Computed values

Task: estimate the PW91 result for rock-salt ScP (Fm-3m) (at 4 GPa).
Answer: density of states within about 0.2 eV of the Fermi level 0.128 states/eV per atom

Q: What does PET-OMAD-S (machine-learned potential) give for 4H-germanium (P6_3/mmc, No. 194)?
A: The shear modulus (Hill average) is 40.67 GPa, the Young's modulus (Hill average) is 100.2 GPa, the elastic constant C11 is 119.0 GPa, the elastic constant C12 is 37.38 GPa, the elastic constant C13 is 29.36 GPa and the elastic constant C33 is 131.1 GPa.
Experiment gives Ge (Fd-3m) a shear modulus of 55 GPa (polycrystal, 298 K) and a Young's modulus of 133 GPa (polycrystal, 298 K).